When the reaction HF(g) → F(surface) + 1/2 H2(g) on Cu(110) slab, initially bare, with F surface coverage of 16.7 atoms per square nanometre (0.72 nm^2 surface supercell) is calculated with r²SCAN+rVV10 (remark: this method missed its lab check; a rebuilt layer, which a real surface needn't reach), the mean reaction energy (from zero up to this coverage) is -0.21 eV.

When the reaction O(surface) + 2 HF(g) → 2 F(surface) + H2O(g) on reconstructed clean β-Ga2O3(010) surface after replacement of 5.1 O atoms per nm² with 2 F each (1.37 nm^2 surface supercell) is calculated with (RPA+rSE)@PBEsol//r²SCAN+rVV10 (remark: not checked against measurements; a rebuilt layer, which a real surface needn't reach), the mean reaction energy (from zero up to this coverage) is -2.21 eV.

We ran r²SCAN+rVV10 on the reaction NH2(surface) + HF(g) → F(surface) + NH3(g) on amorphous Si3N4 with NH2 and NH (rearranged, 1.7 NH2/nm² replaced by F) (1.16 nm^2 surface supercell) (remark: not checked against measurements; its edge-sharing tetrahedra may be unusually reactive; one patch of a glass that a learned potential made) and found that its mean reaction energy (from zero up to this coverage) is -1.04 eV and its mean reaction energy (from 0.9 per nm² up to this coverage) is -0.98 eV.

We ran rev-vdW-DF2//r²SCAN+rVV10 on the reaction Br(g) → Br(surface) on Al(110) slab, initially bare, with Br surface coverage of 13.3 atoms per square nanometre (0.90 nm^2 surface supercell) (remark: r2SCAN+rVV10 missed its lab check; a rebuilt layer, which a real surface needn't reach) and found that its mean reaction energy (from zero up to this coverage) is -3.08 eV.

When the reaction Br(g) → Br(surface) on Si(100) slab with Br surface coverage of 10.2 atoms per square nanometre, built from the bare p(2×2) surface with buckled dimers (1.18 nm^2 surface supercell) is calculated with rev-vdW-DF2//r²SCAN+rVV10 (remark: r2SCAN+rVV10 missed its lab check on metals; a rebuilt layer, which a real surface needn't reach), the mean reaction energy (from zero up to this coverage) is -2.99 eV.

We ran r²SCAN+rVV10 on the reaction H(g) → H(surface) on initially bare Ni(100), after adsorbing 8.3 H per nm² (0.96 nm² cell) (remark: this method missed its lab check) and found that its mean reaction energy (from zero up to this coverage) is -2.95 eV.

When the reaction HBr(g) → HBr(surface, split or whole) on HBr/a-HfO2 (coverage 0.8 nm⁻², clean starting surface) (1.20 nm^2 surface supercell) is calculated with rev-vdW-DF2//r²SCAN+rVV10 (remark: not checked against measurements; one patch of a glass that a learned potential made), the mean reaction energy (from zero up to this coverage) is -2.44 eV.

We ran r²SCAN+rVV10 on the reaction Cl(surface) + 1/2 F2(g) → F(surface) + 1/2 Cl2(g) on Si0.5Ge0.5(100)-(2×1), with one Cl on each dimer atom, after replacing 4.9 Cl per nm² by F (1.23 nm^2 surface supercell) (remark: this method missed its lab check on metals; a rebuilt layer, which a real surface needn't reach; one random arrangement of the alloy) and found that its mean reaction energy (from zero up to this coverage) is -1.94 eV.

When the reaction H(g) → H(surface) on initially bare Ge(100), with buckled dimers (p(2×2)), after adsorbing 4.7 H per nm² (1.28 nm² cell) is calculated with rev-vdW-DF2//r²SCAN+rVV10 (remark: r2SCAN+rVV10 missed its lab check on metals), the mean reaction energy (from zero up to this coverage) is -2.86 eV.

When the reaction O(surface) + F2(g) → 2 F(surface) + 1/2 O2(g) on amorphous Al2O3 with 7.2 oxygen atoms per nm² of its clean surface exchanged for fluorine at 2 F per O (1.11 nm^2 surface supercell) is calculated with RPBE//r²SCAN+rVV10 (remark: not checked against measurements; a rebuilt layer, which a real surface needn't reach; one patch of a glass that a learned potential made; the slab may be too thin), the mean reaction energy (from zero up to this coverage) is -4.56 eV.

We ran RPBE//r²SCAN+rVV10 on the reaction HCl(g) → Cl(surface) + 1/2 H2(g) on Ag(100) slab, initially bare, with Cl surface coverage of 12.0 atoms per square nanometre (1.33 nm^2 surface supercell) (remark: r2SCAN+rVV10 missed its lab check; a rebuilt layer, which a real surface needn't reach) and found that its mean reaction energy (from zero up to this coverage) is -0.08 eV.

We ran rev-vdW-DF2//r²SCAN+rVV10 on the reaction O(g) → O(surface) on Ru(0001) slab, initially bare, with O surface coverage of 11.9 atoms per square nanometre (0.76 nm^2 surface supercell) (remark: r2SCAN+rVV10 missed its lab check) and found that its mean reaction energy (from zero up to this coverage) is -5.66 eV.